Computed values

W3Ru3Ir2 (space group Pmmm) by r²SCAN => formation energy from the elements -0.14 eV per atom
Mo2NiPd6 (space group #69) by r²SCAN => Mo 4d PDOS per atom integrated over occupied states 5.1, EF-referenced center of mass of the occupied Mo 4d partial DOS -2.79 eV, Ni 3d PDOS per atom integrated over occupied states 8.8, EF-referenced center of mass of the occupied Ni 3d partial DOS -1.76 eV, Pd 4d PDOS per atom integrated over occupied states 9.2, EF-referenced center of mass of the occupied Pd 4d partial DOS -3.26 eV